aluminium phosphate (I-4), V_{P}⁰ center, 48-atom simulation cell, -1% equibiaxial strain parallel to (001) | DFT-PBEsol | mean outward displacement of first-shell atoms from the defect site -0.216 Å | largest displacement magnitude among host-lattice atoms 0.740 Å
ordered Ge0.1Si0.9 (Cm), V_{Si}⁰ center (site 2 of 9), periodic cell with 30 atoms | DFT-r2SCAN | mean outward displacement of first-shell atoms from the defect site -0.119 Å | largest displacement magnitude among host-lattice atoms 0.153 Å
GaAl5N6 (R3), Ga_{Al}⁰ center (site 3 of 3), periodic cell with 48 atoms | DFT-PBE | mean outward displacement of first-shell atoms from the defect site 0.055 Å | largest displacement magnitude among host-lattice atoms 0.061 Å
Ag2CuAl2 (Immm), V_{Cu}⁰ center, periodic cell with 35 atoms | DFT-PBE | mean outward displacement of first-shell atoms from the defect site 0.000 Å | largest displacement magnitude among host-lattice atoms 0.080 Å
Cu2InGaO4 (P-3m1), neutral O vacancy (next to 1 Cu and 3 Ga), 32-atom cell | DFT-PBEsol | mean outward displacement of first-shell atoms from the defect site -0.085 Å | largest displacement magnitude among host-lattice atoms 0.495 Å
BaAg2Se2 (I4/mmm), V_{Ag}⁰ center, periodic cell with 25 atoms | DFT-PBE | mean outward displacement of first-shell atoms from the defect site -0.079 Å | largest displacement magnitude among host-lattice atoms 0.187 Å
zinc chromite (I41/amd), V_{Cr}⁰ center, periodic cell with 28 atoms | DFT-r2SCAN | mean outward displacement of first-shell atoms from the defect site 0.168 Å | largest displacement magnitude among host-lattice atoms 0.231 Å
NiPO3 (C2/m), Ni_{P}⁰ center, periodic cell with 30 atoms | rev-vdW-DF2 (remark: not the ground state) | mean outward displacement of first-shell atoms from the defect site -0.182 Å | largest displacement magnitude among host-lattice atoms 0.884 Å
ThRhGa (P31m), neutral Ga-on-Rh antisite (next to 3 Ga and 6 Th), 27-atom cell | DFT-r2SCAN | mean outward displacement of first-shell atoms from the defect site 0.051 Å | largest displacement magnitude among host-lattice atoms 0.124 Å
ordered Hf0.5Ti0.5Ga2 (I-4m2), V_{Ga}⁰ center (next to 6 Ga, 4 Hf and 2 Ti), periodic cell with 24 atoms | DFT-PBE | mean outward displacement of first-shell atoms from the defect site -0.046 Å | largest displacement magnitude among host-lattice atoms 0.158 Å
BiSb3Se2Te4 (P1), neutral Bi-on-Sb antisite (site 2 of 3), 30-atom cell | PBE+D3(BJ) | mean outward displacement of first-shell atoms from the defect site 0.052 Å | largest displacement magnitude among host-lattice atoms 0.081 Å
Sc3Au3Ga8 (C2/m), neutral Sc vacancy (18-fold site), 28-atom cell | DFT-PBE | mean outward displacement of first-shell atoms from the defect site -0.013 Å | largest displacement magnitude among host-lattice atoms 0.077 Å